Calculated properties

rhombohedral Pt6AsTe3 (R3m, rhombohedral) / r²SCAN / magnetization M: 0.0 μB per atom